Calculated properties

formula; space group; system; theory; remark; result
Ba2Au6Ge3; P-62m; (10-10) surface, 6.8 Å film; DFT-HSE06; -; density of states N(E) averaged over approximately EF ± 0.2 eV 0.634 states/eV per atom
trigonal ZrTa3Al2C2; P3m1, trigonal; -; r2SCAN+SOC; -; density of states N(E) averaged over approximately EF ± 0.4 eV 0.304 states/eV per atom
rhombohedral ordered Cd0.5Hg0.5S; R-3m, rhombohedral; (10-10) facet, slab thickness = 5.9 Å; SG4; -; surface energy γ 0.24 J/m2
orthorhombic Ca2YAu3; Cmmm, orthorhombic; -; r2SCAN+SOC; -; formation energy per atom -0.88 eV per atom
NbMo2RuN4; P3m1; neutral Ru vacancy, 32-atom cell; optB88-vdW; -; density of states N(E) averaged over approximately EF ± 0.4 eV 0.409 states/eV per atom
Hg3Se2Cl2; I213; As substituting for Se, 1 in 8; DFT-r2SCAN; doubtful: it includes the strain energy of another functional's geometry; substitutional energy 1.53 eV
tetragonal Nb3IrPt2; P4/mmm, tetragonal; (101) facet, slab thickness = 8.2 Å; DFT-HSE06; doubtful: it includes the strain energy of another functional's geometry; surface energy γ 2.90 J/m2
FeIr2Rh; Pmm2; (110) surface, 8.7 Å film; optB88-vdW; not the ground state; "density of states N(E) averaged over approximately EF ± 0.2 eV 1.318 states/eV per atom; spin polarisation near the Fermi level -8.19 %; maximum site-projected spin moment 2.829 μB"